Calculated properties

PBEsol (partly with r²SCAN force constants) + T-matrix and Boltzmann transport run on 3C-silicon carbide, substitutional Fe impurity at the C site, charge +1, 1 unpaired electron, Fe relaxed off the site, like an interstitial beside a vacancy, no free-carrier scattering, 1e20 defects/cm³ (remark: the same calculation in r2SCAN missed its lab check on dopants that give free carriers; the defect's scattering is probably a little low; leaves out scattering by the defect's spin or reorientation; from a small supercell, whose images affect the defect strongly; rough, as it relaxed to another structure than r2SCAN's; that move may be an artifact of one k-point; sensitive to a small gap between the defect's levels) finished: average inverse phonon lifetime due to defects at 2 THz = 1.5 ns⁻¹, average inverse phonon lifetime due to defects at 3 THz = 20 ns⁻¹, average inverse phonon lifetime due to defects at 4 THz = 260 ns⁻¹, average inverse phonon lifetime due to defects at 6 THz = 210 ns⁻¹, average inverse phonon lifetime due to defects at 8 THz = 200 ns⁻¹, average inverse phonon lifetime due to defects at 12 THz = 190 ns⁻¹
HSE06 (partly with r²SCAN force constants) + T-matrix and Boltzmann transport run on alpha-gallium oxide, substitutional F impurity at the O site, charge +1, no free-carrier scattering, 1e20 defects/cm³ (remark: the same calculation in r2SCAN missed its lab check on dopants that give free carriers; the defect's scattering is probably a little low) finished: average inverse phonon lifetime due to defects at 1.5 THz = 0.37 ns⁻¹, average inverse phonon lifetime due to defects at 2 THz = 1.3 ns⁻¹, average inverse phonon lifetime due to defects at 3 THz = 7.2 ns⁻¹, average inverse phonon lifetime due to defects at 4 THz = 23 ns⁻¹, average inverse phonon lifetime due to defects at 6 THz = 27 ns⁻¹, average inverse phonon lifetime due to defects at 8 THz = 50 ns⁻¹